compound  space group  case  method  remark  result
intermetallic Pt3Ag2Cu  P-3m1  +1% strain applied along the [11-20] axis  r2SCAN  -  electronic density of states near the Fermi level (within about 0.2 eV) 0.397 states/eV per atom; elastic strain energy 1.046 meV per atom; uniaxial stress (tension positive) 2.150 GPa
MgTiNi4  F-43m  on the lattice of MgHfNi4  r2SCAN  -  calculated Eg 0.00 eV
intermetallic CaCu4Bi2  R-3m  -  PBEsol  -  V/N 19.0 A^3/atom
intermetallic Mn3MoRu2  P4/mmm  -  PBEsol  doubtful  electronic density of states near the Fermi level (within about 0.2 eV) 0.943 states/eV per atom; degree of spin polarisation around EF 65.52 %; Hill-averaged shear modulus GH 89.49 GPa; Young's modulus E in the Hill approximation 238.4 GPa; elastic modulus C11 310.5 GPa; elastic modulus C12 205.4 GPa